Calculated properties

A (11-20)-oriented surface of hexagonal WCr₂P₃ (P-6m2, hexagonal) (d_slab = 6.2 Å) was studied in DFT (PBE) (remark: doubtful: it includes the strain energy of another functional's geometry), where its surface formation energy equals 2.39 J/m2.
Within DFT (PBEsol), AuCu3Sn4 (P-3m1) is found to have a density of states within about 0.2 eV of the Fermi energy of 0.352 states/eV per atom.
A (110)-oriented surface of tetragonal CoNi₂Cu (P4mm, tetragonal) (d_slab = 7.1 Å) was studied in DFT (PBE), where its density of states within about 0.2 eV of the Fermi energy equals 1.403 states/eV per atom, its DOS spin polarization near EF equals -73.22 % and its max. atomic spin moment ms equals 1.888 Bohr magnetons.
Within r2SCAN meta-GGA, neutral antisite antimony on the arsenic sublattice (Sb_As) (site 1 of 4) in monoclinic Ga₃As₂Sb (Cm, monoclinic) (pure-element reservoirs, 36-atom supercell) is found to have a formation energy of 0.57 eV.
rhombohedral Au₆CdZrS₆ (R3, rhombohedral) was studied in DFT (PBEsol), where its conduction-band effective mass equals 0.34 m_e.
Within DFT (PBEsol), a tin-on-aluminum substitution (Sn_Al) in fluorite-type platinum dialuminide (sublattice concentration 1/16) is found to have a lattice parameter along the a axis of 5.930 Å, an average distance from the dopant site to its 4 nearest neighbors of 2.632 Å and a relative change in mean atomic volume of 1.772 %.
Within PET-MAD-S 1.6 (machine-learned potential), a (110)-oriented surface of hawleyite (cadmium monosulfide) (d_slab = 18.6 Å) is found to have a surface formation energy of 0.46 J/m2.
Within r²SCAN+D4, a sheet of In4TeSeS2 (Pm) (2 layers) (remark: doubtful) is found to have an ionisation energy of 5.66 eV.
cubic KPb₂ (Fd-3m, cubic) was studied in PET-OMat-S (machine-learned potential), where its K0 equals 21 GPa.
Within SevenNet-l3i5 (machine-learned potential), monoclinic In₅GaPSb₂As₃ (Cm, monoclinic) is found to have a K0 of 46 GPa.
Within r2SCAN meta-GGA, tetragonal CoPdGe (P4/nmm, tetragonal) is found to have a calculated band gap Eg of 0.00 eV.
A platinum-on-palladium substitution (Pt_Pd) in hexagonal PdNiSi (P-62m, hexagonal) (dopant: Pt, 11.1%) was studied in DFT-LDA, where its lattice parameter along the a axis equals 6.010 Å, its c equals 3.454 Å, its average distance from the dopant site to its 11 nearest neighbors equals 2.611 Å and its relative change in mean atomic volume equals 0.243 %.
Within r2SCAN meta-GGA, a neutral N vacancy (site 2 of 2) in Ti4CN3 (Cmmm) (32-atom cell, from the pure elements) is found to have a formation energy of 2.82 eV.
A (11-20)-oriented surface of rhombohedral BiRuO₃ (R3c, rhombohedral) (d_slab = 5.8 Å) was studied in r2SCAN meta-GGA (remark: doubtful: it includes the strain energy of another functional's geometry), where its surface formation energy equals 0.99 J/m2.
Within DFT (PBEsol), orthorhombic Ti₂Nb₂CN₃ (Pmmm, orthorhombic) is found to have a density of states within about 0.4 eV of the Fermi energy of 0.412 states/eV per atom.
Within DFT-LDA, the (110) surface of PbGe (F-43m) (9.1 Å film) (remark: doubtful) is found to have a density of states within about 0.2 eV of the Fermi energy of 0.203 states/eV per atom.
A nitrogen-on-oxygen substitution (N_O) (site 3 of 3) in orthorhombic ditantalum pentoxide (Cmmm, orthorhombic) (dopant: N, 5%) was studied in DFT (PBE), where its lattice parameter along the a axis equals 3.865 Å, its lattice constant b equals 13.22 Å, its c equals 3.897 Å, its average distance from the dopant site to its 2 nearest neighbors equals 1.950 Å and its relative change in mean atomic volume equals 0.561 %.
Within DFT (PBE), a selenium-on-antimony substitution (Se_Sb) (next to 2 Al and 2 Ga) in monoclinic GaAl₂Sb₃ (Cm, monoclinic) (sublattice concentration 1/15) is found to have a lattice parameter along the a axis of 7.607 Å, a lattice constant b of 13.18 Å, a c of 4.421 Å, an average distance from the dopant site to its 4 nearest neighbors of 2.652 Å and a relative change in mean atomic volume of 0.184 %.
Within DFT (PBE), a selenium-on-bromine substitution (Se_Br) in a sheet of Ge₂PBr (sublattice concentration 1/8) (remark: doubtful) is found to have an electron work function of 5.27 eV.
Within DFT (PBEsol), the (11-20) surface of HfMoN2 (P-6m2) (9.0 Å film) is found to have a mean nearest-neighbour (NN) spacing of 2.040 Å, a film thickness t from the outermost nuclear positions of 7.671 Å and a minimum distance between any two atoms of 1.996 Å.
Within DFT (PBEsol), a (110) film of Co₂GaAl (≈8-Å-thick layer) is found to have a lattice parameter along the a axis of 4.010 Å, a lattice constant b of 5.643 Å, a mean nearest-neighbour (NN) spacing of 2.421 Å and a vertical height h between the lowest and highest atoms of 6.496 Å.
The neutral molybdenum vacancy (V_Mo) (site 2 of 4) in trigonal Mo₄SSe₇ (P3m1, trigonal) (pure-element reservoirs, 36-atom supercell) was studied in SevenNet-l3i5+D3(BJ) (machine-learned potential), where its formation energy equals 3.58 eV.
A (110)-oriented surface of tetragonal MoGeSi (I4mm, tetragonal) (d_slab = 4.6 Å) was studied in DFT-LDA, where its calculated band gap Eg equals 0.00 eV.
Within DFT-LDA, a (001) film of aluminium arsenide (≈8-Å-thick layer) is found to have a density of states within about 0.2 eV of the Fermi energy of 0.572 states/eV per atom.